Computed values

[r²SCAN+rVV10] non-crystalline HfO2 with 6.7 surface OH groups per square nanometer, trichloro(cyclopentadienyl)hafnium adsorbed on a full inhibitor layer of aniline (bound by aniline + OH* → C6H6N* + H2O; 4.2 per nm²), simulation cell cross-section 1.19 nm² (remark: not checked against measurements; one patch of a glass that a learned potential made): molecular ΔE_ads (negative for binding) = -0.59 eV
[optB88-vdW//r²SCAN+rVV10] bare (100) face of TiN, dicobalt hexacarbonyl tert-butylacetylene adsorbed on a full inhibitor layer of aniline (bound by aniline → C6H6N* + ½ H2; 4.5 per nm²), simulation cell cross-section 1.78 nm² (remark: not checked against measurements): molecular ΔE_ads (negative for binding) = -0.81 eV